First-principles data

We ran DFT (LDA) on C$_{17}$H$_{22}$O$_5$S (#1) (pressure: 3 GPa) and found that its calculated E$_g$^dir is 2.950 eV.

We ran rVV10 on CH7N7O4 (Pc) (at 4 GPa) and found that its electron effective mass is 2.77 m_0.

When AsCaCu$_4$Sb (#65) is calculated with hybrid DFT (HSE06), the electronic DOS in a window of about ±0.4 eV centered on the Fermi energy is 0.136 states/eV per atom.

We ran rev-vdW-DF2 on S$_4$Te$_2$Zr$_3$ (#156) (pressure: 3 GPa) and found that its mean atomic volume is 23.2 Å^3/atom.

When C$_{22}$H$_{12}$N$_2$O$_2$S (#2) is calculated with SCC-DFTB+LJ (tight binding), the calculated E$_g$^dir is 1.614 eV.

When GaAsO$_4$ (gallium orthoarsenate) (#20) is calculated with DFT (LDA), the calculated E$_g$^dir is 3.114 eV.

We ran HLE17 on Cs2GeI4 (I4/mmm) and found that its electron effective mass is 0.19 m_0.

We ran BEEF-vdW on AgBi$_2$Sb (#10) (fixed AgSn$_2$Sb cell) and found that its calculated energy gap is 0.00 eV.